First-principles data

At the RPBE//r2SCAN+rVV10 level, a neutral As atom on Si's site in clean Si(001)-2×1, strained by +1.5% in its plane (computational cell spanning 2.44 nm^2) (remark: r2SCAN+rVV10 missed its lab check; a carrier lies partly on the slab's underside; the reference's carrier lies at the surface, so it depends on that one's depth) shows a segregation energy from the ninth atomic layer to the top atomic layer (negative if favourable) of -1.15 eV, a layer-9-to-layer-2 segregation energy, negative for favourable segregation of -0.33 eV, a segregation energy from the ninth atomic layer to the third atomic layer (between the dimer rows), negative if favorable of -0.10 eV, an E_seg(9→3, under a dimer row), negative if favourable of -0.27 eV, a fourth-layer between-row segregation energy relative to the ninth layer, negative if favourable of -0.13 eV and a fourth-layer under-dimer-row segregation energy relative to the ninth layer, negative if favourable of -0.36 eV.
According to r2SCAN+rVV10, a neutral S atom on C's site in hydrogen-terminated diamond (001) (2×1) surface (1.01 nm² simulation cell) (remark: this method missed its lab check; a carrier lies partly on the slab's underside; its electronic state is in doubt) has a surface-layer segregation energy, referenced to the ninth layer, negative if favourable of -7.28 eV, a segregation energy from the ninth to the third atomic layer (between the dimer rows), negative if favourable of -2.19 eV, an energy of the atom in the fourth layer between the dimer rows relative to the ninth layer of -1.20 eV, an energy of the atom in the fourth layer under a dimer row relative to the ninth layer of 0.10 eV, a segregation energy from the ninth to the sixth atomic layer, negative if favourable of -0.04 eV and an E_seg (layer 9 → layer 1), with that site's H released as ½ H2(g), negative if favorable of -7.51 eV.